Calculated properties

amorphous Si74B15La11 oxynitride with 60% N by r²SCAN+rVV10 (remark: a learned potential made the glass) => volumetric mass density 3.229 g/cm^3, Young's modulus E 143 GPa, average cation CN 4.17, bond length averaged over all bonds 1.834 Å, formation energy per atom -1.81 eV/atom
W$_{52}$Ir$_{40}$Pt$_{8}$ glass by DFT (r2SCAN) (remark: a learned potential made the glass) => volumetric mass density 19.91 g/cm^3, average atomic coordination 12.1, bond length averaged over all bonds 2.797 Å, formation energy per atom 0.0513 eV/atom
Zr$_{65}$Cu$_{21}$Al$_{14}$ glass by DFT (r2SCAN) (remark: a learned potential made the glass) => volumetric mass density 6.414 g/cm^3, average atomic coordination 12.3, bond length averaged over all bonds 3.042 Å, formation energy per atom -0.105 eV/atom
Co$_{45}$Fe$_{39}$Hf$_{16}$ glass by DFT (r2SCAN) (remark: a learned potential made the glass) => volumetric mass density 9.886 g/cm^3, average atomic coordination 12.6, bond length averaged over all bonds 2.646 Å, formation energy per atom -0.0328 eV/atom
amorphous Ga9Se91 by r²SCAN+rVV10 (remark: a learned potential made the glass) => volumetric mass density 4.295 g/cm^3, Young's modulus E 13.5 GPa, bond length averaged over all bonds 2.375 Å, formation energy per atom -0.0544 eV/atom
Ta$_{2}$O$_{5}$-Bi$_{2}$O$_{3}$-Al$_{2}$O$_{3}$ glass (molar ratio 55:31:14) by r²SCAN+rVV10 (remark: a learned potential made the glass) => volumetric mass density 7.637 g/cm^3, Young's modulus E 78.1 GPa, average cation CN 5.54, bond length averaged over all bonds 2.059 Å, formation energy per atom -2.64 eV/atom
SiO$_{2}$-B$_{2}$O$_{3}$-La$_{2}$O$_{3}$ glass (molar ratio 81:10.1:8.9) by r²SCAN+rVV10 (remark: a learned potential made the glass) => volumetric mass density 2.865 g/cm^3, Young's modulus E 52.3 GPa, average cation CN 4.16, bond length averaged over all bonds 1.789 Å, formation energy per atom -3.02 eV/atom
amorphous Zr92La8 oxynitride with 5% N by r²SCAN+rVV10 (remark: a learned potential made the glass) => volumetric mass density 5.569 g/cm^3, Young's modulus E 137 GPa, average cation CN 6.48, bond length averaged over all bonds 2.166 Å, formation energy per atom -3.57 eV/atom
Si$_{0.63}$Mg$_{0.37}$O$_{1.05}$N$_{0.39}$ glass by r²SCAN+rVV10 (remark: a learned potential made the glass) => volumetric mass density 2.840 g/cm^3, Young's modulus E 124 GPa, average cation CN 4.29, bond length averaged over all bonds 1.831 Å, formation energy per atom -2.42 eV/atom
Sb$_{40}$Se$_{50}$Te$_{10}$ glass by r²SCAN+rVV10 (remark: a learned potential made the glass) => volumetric mass density 5.316 g/cm^3, Young's modulus E 18.8 GPa, average atomic coordination 2.55, bond length averaged over all bonds 2.687 Å, formation energy per atom -0.164 eV/atom
amorphous Si68Y20Al12 oxynitride with 20% N by r²SCAN+rVV10 (remark: a learned potential made the glass) => volumetric mass density 3.234 g/cm^3, Young's modulus E 114 GPa, average cation CN 4.54, bond length averaged over all bonds 1.876 Å, formation energy per atom -2.75 eV/atom
amorphous Sb60Te40 by r²SCAN+rVV10 (remark: a learned potential made the glass) => volumetric mass density 6.004 g/cm^3, Young's modulus E 24.0 GPa, average atomic coordination 2.79, bond length averaged over all bonds 2.904 Å, formation energy per atom 0.0497 eV/atom
SiO$_{2}$-B$_{2}$O$_{3}$-P$_{2}$O$_{5}$ glass (molar ratio 66.7:16.7:16.7) by r²SCAN+rVV10 (remark: a learned potential made the glass) => volumetric mass density 2.214 g/cm^3, Young's modulus E 51.7 GPa, average cation CN 3.83, bond length averaged over all bonds 1.548 Å, formation energy per atom -2.66 eV/atom
amorphous Zr53Bi47 oxide by r²SCAN+rVV10 (remark: a learned potential made the glass) => volumetric mass density 6.920 g/cm^3, Young's modulus E 76.5 GPa, average cation CN 5.75, bond length averaged over all bonds 2.198 Å, formation energy per atom -2.63 eV/atom
Se$_{55}$Te$_{28}$Ge$_{17}$ glass by r²SCAN+rVV10 (remark: a learned potential made the glass) => volumetric mass density 4.664 g/cm^3, Young's modulus E 16.0 GPa, average atomic coordination 2.37, bond length averaged over all bonds 2.482 Å, formation energy per atom -0.0599 eV/atom
amorphous Ge42S38Te20 by r²SCAN+rVV10 (remark: a learned potential made the glass) => volumetric mass density 4.033 g/cm^3, Young's modulus E 22.5 GPa, average atomic coordination 2.82, bond length averaged over all bonds 2.422 Å, formation energy per atom -0.127 eV/atom
Fe$_{51}$Ni$_{34}$P$_{15}$ glass by DFT (r2SCAN) (remark: a learned potential made the glass) => volumetric mass density 7.671 g/cm^3, average atomic coordination 12.3, bond length averaged over all bonds 2.532 Å, formation energy per atom -0.116 eV/atom
Cu$_{73}$Zr$_{16}$Ni$_{11}$ glass by DFT (r2SCAN) (remark: a learned potential made the glass) => volumetric mass density 8.434 g/cm^3, bond length averaged over all bonds 2.641 Å, formation energy per atom -0.0577 eV/atom
SiO$_{2}$-Y$_{2}$O$_{3}$-Al$_{2}$O$_{3}$ glass (molar ratio 71:23.2:5.8) by a learned potential => volumetric mass density 3.402 g/cm^3, number density of atoms 72.64 atoms/nm³, average cation coordination 4.931
amorphous As50Sn13Te37 by r²SCAN+rVV10 (remark: a learned potential made the glass) => volumetric mass density 5.467 g/cm^3, Young's modulus E 24.3 GPa, average atomic coordination 2.80, bond length averaged over all bonds 2.694 Å, formation energy per atom 0.0452 eV/atom
amorphous Si46Y25Al23B6 oxynitride with 30% N by r²SCAN+rVV10 (remark: a learned potential made the glass) => volumetric mass density 3.513 g/cm^3, Young's modulus E 116 GPa, average cation CN 4.61, bond length averaged over all bonds 1.939 Å, formation energy per atom -2.63 eV/atom
Si$_{0.54}$Al$_{0.46}$O$_{0.79}$N$_{0.65}$ glass by r²SCAN+rVV10 (remark: a learned potential made the glass) => volumetric mass density 2.950 g/cm^3, Young's modulus E 170 GPa, average cation CN 4.12, bond length averaged over all bonds 1.762 Å, formation energy per atom -2.15 eV/atom
Ni$_{44}$Au$_{31}$B$_{18}$P$_{7}$ glass by DFT (r2SCAN) (remark: a learned potential made the glass) => volumetric mass density 11.94 g/cm^3, average atomic coordination 10.8, bond length averaged over all bonds 2.517 Å, formation energy per atom -0.0290 eV/atom
Si$_{0.55}$B$_{0.45}$O$_{1.29}$N$_{0.32}$ glass by r²SCAN+rVV10 (remark: a learned potential made the glass) => volumetric mass density 2.063 g/cm^3, Young's modulus E 56.2 GPa, average cation CN 3.50, bond length averaged over all bonds 1.551 Å, formation energy per atom -2.36 eV/atom
Ge$_{50}$S$_{30}$Si$_{20}$ glass by r²SCAN+rVV10 (remark: a learned potential made the glass) => volumetric mass density 3.755 g/cm^3, Young's modulus E 64.2 GPa, average atomic coordination 3.38, bond length averaged over all bonds 2.367 Å, formation energy per atom -0.0892 eV/atom
Co$_{76}$B$_{24}$ glass by DFT (r2SCAN) (remark: a learned potential made the glass) => volumetric mass density 8.295 g/cm^3, average atomic coordination 12.2, bond length averaged over all bonds 2.382 Å, formation energy per atom 0.0155 eV/atom
SiO$_{2}$-B$_{2}$O$_{3}$ glass (molar ratio 84.4:15.6) by r²SCAN+rVV10 (remark: a learned potential made the glass) => volumetric mass density 2.086 g/cm^3, Young's modulus E 47.4 GPa, average cation CN 3.72, bond length averaged over all bonds 1.565 Å, formation energy per atom -2.85 eV/atom
Sb$_{43}$S$_{42}$Se$_{8}$Ge$_{7}$ glass by r²SCAN+rVV10 (remark: a learned potential made the glass) => volumetric mass density 4.475 g/cm^3, Young's modulus E 22.3 GPa, average atomic coordination 2.62, bond length averaged over all bonds 2.555 Å, formation energy per atom -0.146 eV/atom
amorphous Ni44Ta31B18P7 by DFT (r2SCAN) (remark: a learned potential made the glass) => volumetric mass density 11.78 g/cm^3, average atomic coordination 11.6, bond length averaged over all bonds 2.556 Å, formation energy per atom -0.292 eV/atom
TiO$_{2}$-PbO glass (molar ratio 92:8) by r²SCAN+rVV10 (remark: a learned potential made the glass) => volumetric mass density 4.404 g/cm^3, Young's modulus E 105 GPa, average cation CN 5.74, bond length averaged over all bonds 1.996 Å, formation energy per atom -3.20 eV/atom
Ge$_{50}$S$_{50}$ glass by r²SCAN+rVV10 (remark: a learned potential made the glass) => volumetric mass density 3.679 g/cm^3, Young's modulus E 35.2 GPa, average atomic coordination 2.96, bond length averaged over all bonds 2.372 Å, formation energy per atom -0.165 eV/atom
SiO$_{2}$-Al$_{2}$O$_{3}$-Y$_{2}$O$_{3}$-ZrO$_{2}$ glass (molar ratio 65:11.7:11:12.3) by r²SCAN+rVV10 (remark: a learned potential made the glass) => volumetric mass density 3.294 g/cm^3, Young's modulus E 88.1 GPa, average cation CN 4.71, bond length averaged over all bonds 1.885 Å, formation energy per atom -3.22 eV/atom